DFT results

compound  case  functional  remark  result
V_O + N near the interface of a-SiO2 on a-InGaZnO4 (model 2)  1.3 Å into the amorphous InGaZnO4 from interface 2  r2SCAN  one site in one model; shallow levels aren't counted; the defect moves or rebonds away from this site; includes a wider rearrangement of the stack; a more oxidized form may be more stable  equilibrium charge state for E_F = E_VBM of a-InGaZnO4 5 e
Pca2₁ Hf0.5Zr0.5O2 with 12.5% Y on cation sites and 6.25% F on anion sites  stress-free, one quasi-random Hf14Zr14Y4O60F4 cell, uniform polarization reversal with the polar and spacer layers swapping roles  r²SCAN+rVV10  this method missed its lab check; real films switch at far lower fields  ideal coercive field from the steepest point of the switching energy profile, forward 11.8 MV/cm; E_c,int from the path's maximum slope, backward direction 4.7 MV/cm
amorphous InZnO_x (In/Zn = 5/1)  O atom (bonded to 2 In and 2 Zn at 2.02 to 2.16 Å), defect-free, quenched sample 7  r²SCAN with semicore states  such values missed their lab check; a learned potential made the glass  ¹⁷O NMR quadrupolar coupling parameter C_Q 4.32 MHz
a 2-atom Sn cluster on monolayer 1T-HfS2  lowest flat-lying form  r²SCAN+rVV10  -  minimum Sn–Sn distance within the cluster 2.96 Å; closest contact with a surface S atom 2.57 Å; Q_Bader of the cluster 0.89 e; total Hirshfeld spin moment of the cluster 0.6 Bohr magnetons; cluster–substrate binding energy excluding the relaxation of the detached cluster (positive = bound) 1.73 eV